DFT results

PBE gives GaZnPd4Mn2 [Cmmm] a calculated energy gap of 0.00 eV.
HSE06 predicts that Na2ZnC4O8 [P-1] has a ΔHf of -1.41 eV/atom.
a learned potential, on a structure that the potential relaxed and DFT didn't gives Ni4Be2PbBi [P4mm] a MLIP-relaxed volume (no DFT relaxation) of 14.70 Å^3/atom, a MLIP formation energy (MLIP-relaxed structure, no DFT relaxation) of -0.139 eV/atom and an energy relative to competing phases from a machine-learning potential, on a geometry optimized with the potential but not with DFT of 99 meV atom⁻¹.
r²SCAN gives Li3CuSbO5 [P-1] a net magnetization of 0.00 Bohr magnetons per atom.
r²SCAN+rVV10 predicts that VNaCs2Te4 [C2] has a density ρ of 4.22 g/cc, an energy above the convex hull of competing phases of 71 meV atom⁻¹ and a cohesive energy Ec of 3.07 eV/atom.
r²SCAN predicts that IrRhCaAs2 [I-4m2] has a density ρ of 8.58 g/cc, a cohesive energy Ec of 4.82 eV/atom and a DOS(EF) of 0.38 per eV per atom.
r²SCAN gives NaErCl4 [P2/c] (remark: 4f moments left out) a net magnetization of 0.00 Bohr magnetons per atom.
r²SCAN+U gives SrBa2F6 [Fm-3m] a ΔHf of -3.76 eV/atom.
r²SCAN+U predicts that calcium ferrate(IV) (CaFeO3) [R-3c] has a density ρ of 4.46 g/cc and a DOS(EF) of 0.114 per eV per atom.
r²SCAN gives TiFeCsO4 [Cc] a calculated minimum direct band gap of 2.77 eV.
HSE06 predicts that diborane (B2H6) [P21/c] has a calculated energy gap of 6.84 eV.
PBE gives BeWB [P4/nmm] a V/N of 9.5 Å^3/atom.
r²SCAN predicts that MoP2O7 [P21] has a net magnetization of 0.20 Bohr magnetons per atom.
r²SCAN+rVV10 predicts that CaRbCs2Cl5 [P4/mmm] has a V/N of 36.1 Å^3/atom.
r²SCAN gives V3Li3O8 [C2] (ISPIN = 1) a density ρ of 3.64 g/cc and a cohesive energy Ec of 5.45 eV/atom.
Boltzmann equation in PET-MAD, on a structure that the potential relaxed and DFT didn't predicts that CdCsSb [P-6m2] (temperature: 300) has a mean lattice thermal conductivity κL at room temperature (BTE, machine learning potential) of 2.08 W/m-K, a largest eigenvalue of the κl tensor at room temperature (MLIP + BTE) of 2.55 W/m-K, a lowest principal lattice thermal conductivity (LTC) at room temperature from a phonon BTE calculation with a machine learning potential (MLP) of 1.13 W/m-K, a κph anisotropy ratio (max/min, 300 K, MLFF + BTE) of 2.27, a direction-averaged LTC in the isotopically pure limit at room temperature (MLP-based phonon BTE) of 2.09 W/m-K and an average phonon linewidth-to-frequency ratio at room temperature from the Boltzmann transport equation with a machine-learned interatomic potential of 1.7 %.
HSE06 predicts that Ba3MgS4 [I-43m] has a calculated minimum direct band gap of 3.35 eV.
r²SCAN predicts that Cr2Mn3O8 [P-1] has a net magnetization of 0.03 Bohr magnetons per atom.
r²SCAN+rVV10 gives Ga2CuLiSe4 [Pc] a V/N of 22.2 Å^3/atom.
r²SCAN gives Fe2Ta3Si3 [Cmcm] (ISPIN = 1) a density ρ of 11.22 g/cc, a cohesive energy Ec of 6.39 eV/atom and a DOS(EF) of 0.613 per eV per atom.
r²SCAN+D4 gives WSb2O6 [P21/c] a ΔHf of -1.86 eV/atom.
r²SCAN+U gives lanthanum titanium trioxide (LaTiO3) [R-3c] a ΔHf of -3.56 eV/atom.
r²SCAN gives Au4Mg5Sc [R-3m] (ISPIN = 1) a V/N of 18.5 Å^3/atom.
r²SCAN predicts that kagome potassium vanadium antimonide has a V/N of 26.7 Å^3/atom.
r²SCAN+rVV10 gives Nb9Se [C2/m] a density ρ of 8.53 g/cc, an energy above the convex hull of competing phases of 39 meV atom⁻¹, a cohesive energy Ec of 6.52 eV/atom and a DOS(EF) of 0.84 per eV per atom.
r²SCAN+U gives RhFeBaNaO6 [R3] (remark: the magnetic order is undecided) a largest atom-resolved magnetic moment of 3.87 μ_B and a spontaneous magnetization of 0.00 T.
r²SCAN+rVV10 predicts that Th2GdSbAs2 [P63/mmc] has a ΔHf of -1.45 eV/atom.
r²SCAN gives ZrUBe2N4 [I-4] a V/N of 10.6 Å^3/atom.
LDA against the same mixture predicts that AgLi2F6 [P42/mnm] (compare: mixture) has a LDA energy relative to the mixture of competing phases of 2 meV atom⁻¹.
r²SCAN predicts that NaYSn [P63/mmc] has a calculated energy gap of 0.00 eV.
r²SCAN+rVV10 gives IrMgO3 [P-1] a V/N of 10.4 Å^3/atom.
r²SCAN+rVV10 predicts that Ta2SnO5Cl2 [I4/mmm] has a net magnetization of 0.00 Bohr magnetons per atom.